Calculated properties

InGaZnO4 (amorphous, low density, 4.75 g/cm³), O atom (bonded to 1 In, 1 Ga and 1 Zn at 1.80 to 2.10 Å), defect-free, melt-quenched sample 6 by r²SCAN (remark: such values missed their lab check; a learned potential made the glass) => quadrupole coupling C_Q of ¹⁷O -4.30 MHz, field-gradient asymmetry η 0.71
a-InGaZnO (In:Ga:Zn = 1:3:6), O atom (bonded to 2 Ga and 1 Zn; 3.23 Å from the defect) at interstitial H (charge -1; as a hydroxyl; nearest metals Zn at 2.4 Å, Ga at 2.4 Å, Zn at 2.6 Å, Ga at 2.9 Å and Zn at 3.2 Å) by HSE06 on r2SCAN geometries (remark: such values missed their lab check; a learned potential made the glass; it may ionize in a larger cell; metals trap two of the electrons, and in HSE06 such forms are almost never as stable as charge +1) => quadrupole coupling C_Q of ¹⁷O 6.31 MHz
amorphous In-Zn-O with In:Zn = 1:2, O atom (bonded to 1 In and 3 Zn; 2.71 Å from the defect) at interstitial H (charge -1; as a hydroxyl; nearest metals Zn at 2.5 Å, Zn at 2.5 Å, In at 2.5 Å, Zn at 2.6 Å and Zn at 2.8 Å) by r²SCAN (remark: such values missed their lab check; a learned potential made the glass; metals trap two of the electrons, and in HSE06 such forms are almost never as stable as charge +1) => quadrupole coupling C_Q of ¹⁷O -1.89 MHz, field-gradient asymmetry η 0.37
Ga2O3 in the amorphous phase, O atom (bonded to 2 Ga; 1.63 Å from the defect) at interstitial H (charge +1; as a hydroxyl; nearest metals Ga at 2.4 Å, Ga at 2.4 Å, Ga at 2.7 Å, Ga at 2.7 Å and Ga at 2.7 Å) by HSE06 on r2SCAN geometries (remark: such values missed their lab check; a learned potential made the glass) => quadrupole coupling C_Q of ¹⁷O -5.58 MHz
a-InGaZnO (In:Ga:Zn = 5:1:6), O atom (bonded to 2 In and 1 Ga; 2.94 Å from the defect) at an O vacancy (charge +2; the missing O was bonded to 3 In; nearest metals In at 2.3 Å, In at 2.5 Å, In at 3.0 Å, In at 3.2 Å and In at 3.3 Å) by LAK on r2SCAN geometries (remark: such values missed their lab check; a learned potential made the glass; includes a lasting rearrangement of the glass) => quadrupole coupling C_Q of ¹⁷O 6.25 MHz
a-InGaZnO (In:Ga:Zn = 10:1:1), O atom (bonded to 4 In at 2.07 to 2.33 Å) (the higher in coupling of 2 such), defect-free, melt-quenched sample 3 by r2SCAN with semicore states (remark: such values missed their lab check; a learned potential made the glass) => quadrupole coupling C_Q of ¹⁷O -2.58 MHz
In2O3 in the amorphous phase, O atom (bonded to 4 In; 2.78 Å from the defect) (the lower in coupling of 2 such) at interstitial H (charge -1; as H on metal; nearest metals In at 1.8 Å, In at 2.3 Å, In at 2.5 Å, In at 2.5 Å and In at 3.2 Å) by HSE06 on r2SCAN geometries (remark: such values missed their lab check; a learned potential made the glass; usually not the lowest form at this charge) => quadrupole coupling C_Q of ¹⁷O 2.87 MHz
a-InGaZnO (In:Ga:Zn = 2:2:1), O atom (bonded to 1 In, 1 Ga and 1 Zn at 1.79 to 2.05 Å), defect-free, melt-quenched sample 2 by r²SCAN (remark: such values missed their lab check; a learned potential made the glass) => quadrupole coupling C_Q of ¹⁷O 5.47 MHz, field-gradient asymmetry η 0.18